DFT results

[r2SCAN+U] F₆K₂Np (Immm): magnetization = 0.23 T
[r2SCAN+rVV10] Br₆Fr₂GdLi (Fm3̄m): magnetization = 0.24 T